DFT results

PET-OMAD-S (machine-learned potential) gives MoGeSi (I4mm) a C$_{44}$ of 142.4 GPa, a Poisson's ratio (Voigt–Reuss–Hill average) of 0.196, a longitudinal sound speed in the polycrystalline material of 6.951 km/s, a transverse sound velocity v$_{t}$ of the polycrystalline aggregate of 4.275 km/s and a Debye temperature derived from elastic moduli of 582.4 K.